Calculations on C$_3$Ge$_2$Si (P3m1) with DFT-PBEsol yield a minimum optical phonon frequency ω$_{min}$ at the Γ point (imaginary modes negative) of 140.0 cm⁻¹, a κ$_l$,avg (300 K) of 186.0 W m-1 K-1, a lattice thermal conductivity κ$_⊥$ (normal to c) at 300 K of 204.5 W m-1 K-1, a lattice thermal conductivity in the c direction at 300 K of 149.0 W m-1 K-1 and an isotopically pure lattice thermal conductivity κ$_{pure}$ at 300 K, averaged over x, y and z of 326.9 W m-1 K-1.